Compound, Case, Functional, Remark, QTAIM charge of the attacked W center [e], Bader effective charge of the departing O atom [e], net atomic charge of the molecule's Br from Bader analysis [e], Transferred-H Bader charge [e]
amorphous WO3 network, "reaction W-O + HBr → W-Br + H-O of one molecule with one W-O bond, at one 1.69 Å bond picked as typical, with the attacked W bonded to 5 O, and the leaving O to 1 W, with the molecule beside it, before it reacts", r²SCAN+rVV10, "a learned potential made the glass; its cells are open ones, with large voids", 2.99, -0.83, -0.16, 0.20